Simulation summary

## yttrium scandium tantalum oxide (YScTa2O8) [P1, No. 1]
DFT-PBE results
electron effective mass: 2.00 electron masses

## LaScTaNbO8 [I-4]
DFT-PBEsol results
electron effective mass: 2.80 electron masses

## Mg5Zn3Se6Te2 [P1, No. 1]
TASK results
electron effective mass: 0.27 electron masses

## InGa5Se4S2 [Cm, No. 8], two-dimensional (2D) nanosheet, 2-layer-thick film
PBE+D3(BJ) results
electron effective mass: 0.16 electron masses

## cadmium indium gallium sulfide (CdInGaS4) [Ama2, No. 40]
DFT-r2SCAN results
electron effective mass: 0.23 electron masses

## chromium silicon telluride [R-3, No. 148]
DFT (LDA) results
electron effective mass: 0.90 electron masses

## indium gallium aluminum oxide (InGaAl2O6) [R3, No. 146]
DFT-PBE results
electron effective mass: 0.30 electron masses

## SnSiGeO6 [P1, No. 1]
DFT-PBEsol results
electron effective mass: 0.47 electron masses

## Sn2PtSSe5 [Cm, No. 8]
DFT-PBE results
electron effective mass: 0.51 electron masses

## Ga3Al3As3Sb2P [P31m, No. 157]
r²SCAN+D3(BJ) results
electron effective mass: 0.27 electron masses

## scandium gallium aluminum nitride (Sc3GaAl4N8) [R-3m, No. 166]
DFT-PBE results
electron effective mass: 0.40 electron masses

## CdTeMoO6 [P-42_1m, No. 113]
r²SCAN+D3(BJ)-ATM results
electron effective mass: 1.66 electron masses

## Sb2STe2 [R3m], sheet, 2 layers
PBE+D3(BJ) results
electron effective mass: 0.11 electron masses

## CaAlBSnO6 [R3]
DFT-PBE results
electron effective mass: 0.52 electron masses

## Rb2TeBr5Cl [I4mm]
DFT (LDA) results
electron effective mass: 0.32 electron masses

## GaAl4P5 [Imm2]
PBEsol+D3(BJ) results
remark: doubtful
electron effective mass: 0.32 electron masses

## TiSiN2O [Cm, No. 8]
DFT-PBEsol results
electron effective mass: 1.80 electron masses

## scandium indium aluminum nitride (Sc2InAl2N5) [Cm, No. 8]
DFT-PBE results
electron effective mass: 0.56 electron masses

## SrPbBa2Ti4O12 [I4/mmm, No. 139]
DFT-PBEsol results
remark: doubtful
electron effective mass: 0.59 electron masses

## ScZnAlO4 [R3m]
DFT-PBE results
electron effective mass: 0.42 electron masses

## Ga4SeS3 [Cm, No. 8]
r²SCAN+D3(BJ) results
remark: doubtful
electron effective mass: 0.24 electron masses

## HgZnSeTe [P3m1]
LAK results
electron effective mass: 0.04 electron masses

## arsenic triselenide [C2/m, No. 12]
GLLB-SC results
electron effective mass: 0.22 electron masses
observed: As2Se3 (phase not stated): electron mass 0.36 m_e

## Ga4Sc2AlInO12 [P1, No. 1]
DFT-r2SCAN results
electron effective mass: 0.34 electron masses

## β-indium monoselenide, two-dimensional (2D) nanosheet, 3-layer-thick film
rVV10 results
electron effective mass: 0.13 electron masses

## aluminum indium scandium nitride (AlInSc3N5) [Imm2, No. 44]
DFT-PBEsol results
remark: doubtful
electron effective mass: 0.39 electron masses

## CsKGe2I6 [R3m, No. 160]
DFT-PBEsol results
electron effective mass: 0.20 electron masses

## Sc2GeSiO7 [Cm]
DFT-r2SCAN results
electron effective mass: 2.17 electron masses

## ScInAlGaO6 [R3, No. 146]
DFT-PBEsol results
electron effective mass: 0.33 electron masses

## lead titanium chloride (PbTiCl6) [R3, No. 146], two-dimensional (2D) nanosheet, 2-layer-thick film
PBE+D3(BJ) results
electron effective mass: 4.93 electron masses

## SnGe2SiO8 [P2, No. 3]
DFT (LDA) results
electron effective mass: 0.21 electron masses

## orthorhombic germanium monosulfide, two-dimensional (2D) nanosheet, layer number N = 1
GLLB-SC results
electron effective mass: 0.28 electron masses